Simulation summary

Calculations on W_i at the 90° Shockley partial in cubic Si (elemental silicon) (Fd-3m) (Burgers vector 1/6⟨112⟩, line along ⟨110⟩, glide plane (111), core structure: glide set, with the double-period reconstruction, one defect per 15.4 Å of line) with dielectric-dependent r²SCAN hybrid on r²SCAN geometries (remark: the same calculation in r2SCAN missed its lab check) yield a dislocation binding energy of the defect with charge 0, positive if attractive of 0.47 eV.